Simulation summary

r2SCAN predicts that HfBi2Sb (Cmc21) has an elastic-constant Debye temperature TD of 197.1 K.

r2SCAN gives Hf₂Al (No. 139) an elastic-constant Debye temperature TD of 274.4 K.